{"compound": "gaseous tricarbonyl(nitrosyl)cobalt (Co(CO)3(NO))", "system": "Co atom (bonded to N and 3 C), isolated molecule", "method": "r2SCAN+rVV10", "d_Co-N [Å]": 1.64, "d_Co-C [Å]": 1.78}